dissociation of adsorbed Al(N(CH<sub>3</sub>)<sub>2</sub>)2Br into adsorbed Al(N(CH<sub>3</sub>)<sub>2</sub>)Br and N(CH<sub>3</sub>)<sub>2</sub> on Al-terminated Al<sub>3</sub>Ti(110)
functional: rev-vdW-DF2
remark: this method puts whole depositions too far uphill
reaction energy (each species adsorbed separately): 0.01 eV

step from cyclo[C(CH)CHCHCHCH]* and O* (initial state) to cyclo[C(C)CHCHCHCH]* and OH* (final state) on the Ru(0001) facet
functional: r²SCAN+rVV10//rev-vdW-DF2
remark: not checked against measurements
reaction energy (each species adsorbed separately): 0.49 eV

SiH decomposition (SiH* → H* + Si*) over Br-modified Mo(110) with 6.2 Br adatoms per nm², slab cell with a surface area of 1.12 nm²
functional: r²SCAN+rVV10//rev-vdW-DF2
remark: not checked against measurements
reaction energy (each species adsorbed separately): -0.12 eV

cyclo[CH(SiI<sub>2</sub>)CHCHCHCH]* → Cp* + SiI<sub>2</sub>* (* = adsorbed) on Si-terminated tetragonal MoSi<sub>2</sub>(112)
functional: rev-vdW-DF2
remark: not checked against measurements; the surface itself rearranges; a pose with a barely broken bond is lower
reaction energy (each species adsorbed separately): 0.59 eV

Cl-terminated Si(100)-(2×1) (one Cl per dimer atom), etch step (*Si)2(*SiCl)Si• + ClF3(g) → (*Si)2(*SiCl)SiF + ClF2(g) (the dangling bond taking F from ClF3), A<sub>cell</sub> = 1.18 nm²
functional: r²SCAN+rVV10
remark: not checked against measurements; other bonds change too
reaction energy (from the separated reactants to the adsorbed products, before desorption): -6.10 eV

Ge-monolayer-covered Si(001)-(2×1), H-terminated except at the reaction site, reaction Cl* + H* → HCl(g) (recombinative desorption; both atoms leave one Ge atom) with both atoms from the first of two neighbouring top atoms that aren't dimerised (GeH-Cl and GeH-H), in-plane supercell area 2.36 nm²
functional: ωB97M-V//r²SCAN+rVV10 with a CCSD(T) cluster correction
remark: not checked against measurements
reaction energy (to the separated products): 1.59 eV
reaction energy (to the adsorbed products, before desorption): 1.44 eV
desorption energy of the gaseous product: 0.15 eV

reaction Ni(EtCp)2* → Ni(EtCp)* + (EtCp)* on Ni/Si-terminated NiSi(111)
functional: rev-vdW-DF2
remark: this method puts whole depositions too far uphill
reaction energy (each species adsorbed separately): -2.84 eV

amorphous SiO2 with 4.1 OH per nm², reaction O-H* + MoCl5 → O-MoCl4* + HCl at a full inhibitor layer of trimethoxy(phenyl)silane (bound by SiPh(OMe)3 + H* → SiC8H11O2* + CH4O; 2.1 per nm²), 1.45 nm² cell
functional: r²SCAN+rVV10
remark: not checked against measurements; one patch of a glass that a learned potential made; the slab has a lower form
reaction energy (from the separated reactants to the separated products): 0.39 eV